Calculated properties

Q: What does RPBE on r2SCAN geometries give for Li_{i} diffusion in zirconium diboride (space group P6/mmm) (remark: not checked against measurements; may not be converged with the cell's size)?
A: The solution energy at the highest saddle (against bulk Li) is 6.78 eV.

Task: estimate the RPBE on r2SCAN geometries result for Li_{i} diffusion in tantalum (space group Im-3m) (remark: not checked against measurements).
Answer: solution energy at the highest saddle (against bulk Li) 3.97 eV